compound & case & method & remark & result \\
\hline
a-InGaZnO$_{4}$ (low density, 4.75 g/cc) & Ga atom (bonded to 4 O; 3.91 Å from the defect) at an O vacancy holding one H (charge +1; as H on metal; the missing O was bonded to 3 In; nearest metals In at 2.2 Å, In at 2.2 Å, In at 3.0 Å, Zn at 3.2 Å and In at 3.7 Å) & LAK on r2SCAN geometries & such values missed their lab check; a learned potential made the glass & quadrupole interaction constant C_Q of the ⁷¹Ga nucleus 19.0 MHz \\
OH-terminated α-cristobalite SiO$_{2}$(101) bearing 4.9 single Si–OH groups per square nanometer & O atom (in C9H17HfN2O3; bonded to O and C; accepting an H bond from O) of the adsorbed product of the step O-Hf(C5H5)(NMe2)2* + O3 → O-Hf(C5H5)(NMe2)(NMeCH2-OOOH)* (earlier: HfCp(NMe2)3 binds at O-H and loses NMe2 as HNMe2), coverage = 0.61/nm2 & r2SCAN ΔSCF on r2SCAN+rVV10 geometries & not checked against measurements; the product may have lower forms & ΔBE_initial(O 1s) vs O bonded to O in gas-phase O$_{3}$ -0.62 eV \\